Calculated properties

Crystal, Space group, Case, Method, Result
BMg3N3, #123, +2% biaxial strain parallel to (001), mBJ, calculated E_g (direct) 1.301 eV
BaGa2Se2Te2, #66, -, PET-OMAD-S (machine-learned potential), bulk elastic modulus 25 GPa